At the r²SCAN on HSE06 geometries level, vanadium incorporated on the Ga sublattice in monoclinic Ga2O3 (charge +1, spin 1/2, on the Ga site with 6 O at a mean 2.00 Å, about Cs symmetry, nucleus: Ga with 6 O at 1.92 to 2.15 Å, 3.15 Å from the atom with the most spin, mean of 2 alike) (remark: the isotropic part lacks core polarization; in a test radical the isotropic part was over 25% off the all-electron value) shows a ⁶⁹Ga isotropic hyperfine coupling of 7.24 MHz and a ⁶⁹Ga anisotropic hyperfine parameter b (A∥ = a + 2b) of 0.58 MHz. According to PBEsol on HSE06 geometries, Cr_Ga in zinc blende GaP (space group F-43m) (charge 0, spin 3/2, about C3v symmetry, nucleus: Ga with 4 P at 2.36 to 2.38 Å, 3.83 Å from the atom with the most spin, mean of 6 alike) (remark: the isotropic part lacks core polarization) has a ⁶⁹Ga isotropic hyperfine coupling of 29.5 MHz and a ⁶⁹Ga anisotropic hyperfine parameter b (A∥ = a + 2b) of 0.74 MHz. At the r²SCAN on HSE06 geometries level, Mn on Ga's site in wurtzite GaN (space group P63mc) (charge +1, spin 3/2, about Cs symmetry, nucleus: Ga with 4 N at 1.93 to 2.02 Å, 3.18 Å from the atom with the most spin) (remark: the isotropic part lacks core polarization; in a test radical the isotropic part was over 25% off the all-electron value) shows a ⁶⁹Ga isotropic hyperfine coupling of 21.4 MHz and a ⁶⁹Ga anisotropic hyperfine parameter b (A∥ = a + 2b) of 1.17 MHz. According to PBEsol on HSE06 geometries, interstitial Pt in zinc-blende GaAs (space group F-43m) (charge +1, spin 1/2, about C1 symmetry, nucleus: Ga with 4 As at 2.44 to 2.46 Å, 2.44 Å from the atom with the most spin) (remark: the isotropic part lacks core polarization) has a ⁶⁹Ga isotropic hyperfine coupling of -26.0 MHz and a ⁶⁹Ga anisotropic hyperfine parameter b (A∥ = a + 2b) of -1.04 MHz.